First-principles data

rhombohedral InAl4P3As2 (R3m, rhombohedral), at 1.5 GPa by r²SCAN → lowest optical phonon at the zone centre (negative if imaginary) 49.72 cm⁻¹
tetragonal ordered Si0.25Ge0.75O2 (P-4, tetragonal), -1.2% equibiaxial strain in (001) by r²SCAN → lowest optical phonon at the zone centre (negative if imaginary) 46.63 cm⁻¹
tetragonal BeHg4Se5 (I-4, tetragonal), -2% equibiaxial strain in (001) by r²SCAN → lowest optical phonon at the zone centre (negative if imaginary) 23.41 cm⁻¹
Li2BiSbS4 (P2/m) by r²SCAN → lowest optical phonon at the zone centre (negative if imaginary) -86.93 cm⁻¹, mean electronic relative permittivity 9.302, long-wavelength refractive index (mean over directions) 3.050
Sn2Si3Ge3 (Pm), +2% uniaxial strain along [001] by SevenNet-0 (machine-learned potential) → lowest optical phonon at the zone centre (negative if imaginary) 51.49 cm⁻¹
rhombohedral TiAs2S6 (R3, rhombohedral) by HSE06+D3 → lowest optical phonon at the zone centre (negative if imaginary) 96.65 cm⁻¹
Si7C (Pm) by HSE → lowest optical phonon at the zone centre (negative if imaginary) 83.45 cm⁻¹
cubic MgYCu4 (F-43m, cubic), using the MgYCo4 cell parameters by PET-OMat-S (machine-learned potential) → lowest optical phonon at the zone centre (negative if imaginary) 128.6 cm⁻¹